First-principles data

compound, case, theory, remark, result
bare Cu(111), "reaction Ru(tmm)(CO)3 → Ru(tmm)(CO)2* + CO* (Ru(tmm)(CO)3 = tricarbonyl(trimethylenemethane)ruthenium) at a full inhibitor layer of 1,3-diisopropylimidazol-2-ylidene (bound by IiPr → IiPr*; 1.3 per nm²), 1.48 nm² cell", rev-vdW-DF2//r²SCAN+rVV10, "not checked against measurements; the inhibitors move aside, over an unknown barrier; the top may be a constrained point on the way into the layer", "TS energy relative to separated reactants 0.70 eV; ΔE‡ shift of the TS level by the inhibitor (inhibited − uninhibited, best site on each) 0.75 eV"
bare Ru(0001), "reaction [C7H8N]* + Ru(tmm)(CO)3 → [C7H8N]Ru(tmm)(CO)2* + CO (Ru(tmm)(CO)3 = tricarbonyl(trimethylenemethane)ruthenium) at a full inhibitor layer of p-toluidine (bound by toluidine → C7H8N* + ½ H2; 1.9 per nm²), 1.57 nm² cell", r²SCAN+rVV10, not checked against measurements; an unconfirmed saddle, TS energy relative to separated reactants 1.00 eV; Ea from the adsorbed state 1.60 eV
clean (110) surface of tungsten, "reaction Hf(NMe2)4 → C8H23HfN4* + H* (by C-H scission; Hf(NMe2)4 = tetrakis(dimethylamido)hafnium) at a full inhibitor layer of imidazole (bound by imidazole → C3H3N2* + ½ H2; 6.1 per nm²), A = 1.48 nm² per cell", rev-vdW-DF2//r²SCAN+rVV10, "not checked against measurements; from a constrained structure, not a true saddle; the inhibitors move aside, over an unknown barrier", "TS energy relative to separated reactants 2.72 eV; Ea from the adsorbed state 3.31 eV; ΔE‡ shift of the TS level by the inhibitor (inhibited − uninhibited, best site on each) 5.76 eV"
amorphous HfO2 with 6.7×10¹⁴ OH/cm², "reaction O-H* + ZrCl4 → O-ZrCl3* + HCl at a full inhibitor layer of (dimethylamino)trimethylsilane (bound by SiMe3(NMe2) + H* → SiC3H9* + C2H7N; 2.5 per nm²), A = 1.19 nm² per cell", ωB97M-V//r²SCAN+rVV10, not checked against measurements; one patch of a glass that a learned potential made, "TS energy relative to separated reactants -0.53 eV; Ea from the adsorbed state 1.02 eV; ΔE‡ shift of the TS level by the inhibitor (inhibited − uninhibited, best site on each) 1.13 eV; ΔEr for forming the adsorbed products from the non-interacting reactants -0.84 eV; reaction energy between isolated reactants and isolated products -0.60 eV"
bare TiN(100), "reaction [CH3O]* + Mo(cht)(CO)3 → [CH3O]Mo(cht)(CO)2* + CO (Mo(cht)(CO)3 = tricarbonyl(cycloheptatriene)molybdenum) at a full inhibitor layer of trimethoxy(propyl)silane (bound by Si(nPr)(OMe)3 → SiC5H13O2* + CH3O*; 1.7 per nm²), 1.78 nm² cell", optB88-vdW//r²SCAN+rVV10, not checked against measurements; a spectator ligand has slipped on or left its metal; an unconfirmed saddle, TS energy relative to separated reactants 0.86 eV; Ea from the adsorbed state 1.86 eV
amorphous SiO2 with 4.1 OH per nm², "reaction [C8H17O3P]H* + Hf(NMe2)4 → [C8H17O3P]Hf(NMe2)3* + HNMe2 (Hf(NMe2)4 = tetrakis(dimethylamido)hafnium) at a full inhibitor layer of octylphosphonic acid (bound by OctPO3H2 + OH* → PC8H18O3* + H2O; 4.1 per nm²), less one molecule per cell,, 1.45 nm² cell", ωB97M-V//r²SCAN+rVV10, not checked against measurements; a higher saddle may lie on the way; an unconfirmed saddle; one patch of a glass that a learned potential made; the reference layer relaxed to a lower form; the slab has a lower form, TS energy relative to separated reactants -0.66 eV; Ea from the adsorbed state 0.31 eV